At the PBEsol level, YNi4B in P6/mmm (remark: not checked against measurements) shows an electron-phonon mass enhancement parameter λ of 0.218, a λtr along the a axis of 0.211, a λtr,c of 0.216 and an ωln (log-averaged phonon frequency) of 19.5 meV. At the r2SCAN level, AuIn2 in Fm-3m (remark: not checked against measurements) shows an electron-phonon mass enhancement parameter λ of 0.409, a λtr of 0.377 and an ωln (log-averaged phonon frequency) of 8.11 meV. At the r2SCAN level, fluorite-type CoSi2 (remark: not checked against measurements) shows an electron-phonon mass enhancement parameter λ of 0.388, a λtr of 0.373 and an ωln (log-averaged phonon frequency) of 27.4 meV. At the PBEsol level, Rh in Fm-3m (remark: not checked against measurements) shows an electron-phonon mass enhancement parameter λ of 0.374, a λtr of 0.397 and an ωln (log-averaged phonon frequency) of 22.2 meV. Experiment gives it an electron–phonon coupling constant of 0.27 (empirical, from tunnelling, Tc and specific heat). According to r²SCAN + spin-orbit coupling, Li2AuGa in F-43m (remark: not checked against measurements) has an electron-phonon mass enhancement parameter λ of 0.476, a λtr of 0.476 and an ωln (log-averaged phonon frequency) of 12.8 meV. According to PBEsol, Nb2B3 in Cmcm (remark: not checked against measurements) has an electron-phonon mass enhancement parameter λ of 0.374, a λtr along the a axis of 0.382, a b-axis transport EPC constant of 0.380, a λtr,c of 0.364 and an ωln (log-averaged phonon frequency) of 36.6 meV. According to RPBE, ordered PtCd0.5Zn0.5 in P4/mmm (remark: not checked against measurements) has an electron-phonon mass enhancement parameter λ of 0.161, a λtr along the a axis of 0.169, a λtr,c of 0.163 and an ωln (log-averaged phonon frequency) of 10.0 meV. At the r2SCAN level, L12 Al3Lu (remark: not checked against measurements) shows an electron-phonon mass enhancement parameter λ of 0.238, a λtr of 0.242 and an ωln (log-averaged phonon frequency) of 23.6 meV. At the RPBE level, L10 PdZn (remark: not checked against measurements) shows an electron-phonon mass enhancement parameter λ of 0.174, a λtr along the a axis of 0.175, a λtr,c of 0.195 and an ωln (log-averaged phonon frequency) of 12.5 meV. At the PBEsol level, Zr2Si in I4/mcm (remark: not checked against measurements) shows an electron-phonon mass enhancement parameter λ of 0.195, a λtr along the a axis of 0.197, a λtr,c of 0.214 and an ωln (log-averaged phonon frequency) of 21.1 meV. At the PBEsol level, D023 Al3Zr in I4/mmm (D023 structure) (remark: not checked against measurements) shows an electron-phonon mass enhancement parameter λ of 0.172, a λtr along the a axis of 0.177, a λtr,c of 0.185 and an ωln (log-averaged phonon frequency) of 26.1 meV. At the r2SCAN level, fcc Ir in Fm-3m (remark: not checked against measurements) shows an electron-phonon mass enhancement parameter λ of 0.431, a λtr of 0.489 and an ωln (log-averaged phonon frequency) of 17.9 meV. In experiments on it, the electron–phonon coupling constant is 0.33 (by McMillan's formula, from Tc and Debye temperature with mu* = 0.13). At the r²SCAN + spin-orbit coupling level, LuNi2Si2 in I4/mmm (remark: not checked against measurements) shows an electron-phonon mass enhancement parameter λ of 0.411, a λtr along the a axis of 0.460, a λtr,c of 0.459 and an ωln (log-averaged phonon frequency) of 20.1 meV. At the RPBE level, half-Heusler MgAuSn in F-43m (remark: not checked against measurements) shows an electron-phonon mass enhancement parameter λ of 0.340, a λtr of 0.315 and an ωln (log-averaged phonon frequency) of 10.7 meV. According to RPBE, beta-LiAl in Fd-3m (remark: not checked against measurements) has an electron-phonon mass enhancement parameter λ of 0.277, a λtr of 0.309 and an ωln (log-averaged phonon frequency) of 19.3 meV. According to r2SCAN, B2 AuZn (remark: not checked against measurements; the phonons aren't converged; the lattice has imaginary phonons at 295 K in one or more functionals) has an electron-phonon mass enhancement parameter λ of 0.752, a λtr of 0.942 and an ωln (log-averaged phonon frequency) of 4.59 meV.